DFT results

Formula	System	Method	Remark	Isotropic HFCC for ¹³C [MHz]	Dipolar ¹³C hyperfine coupling constant T (A∥ = a_iso + 2T) [MHz]	N↑ − N↓ in the atom's Voronoi cell [electrons]	s-projected spin magnetization within the atom's PAW sphere [electrons]	p contribution to the site's PAW-sphere spin magnetisation [electrons]
4H-SiC	pair made of the H interstitial and As on the Si site, 4H polytype, charge +1, spin 1/2, on the quasi-cubic site of Si, about Cs symmetry, nucleus: C with 1 H at 1.13 Å and 3 Si at 1.87 to 1.88 Å, 2.38 Å from the atom with the most spin	hybrid DFT (HSE06)	this charge is never the stable one	177	1.16	0.066	0.023	0.004